Calculated properties

monoclinic BaSr3Au4Sn2 [C2] by LDA (remark: doubtful: it includes the strain energy of another functional's geometry) -> alloy formation enthalpy from the Immm parent compounds Ba2Au2Sn and Sr2Au2Sn 6.918 meV/atom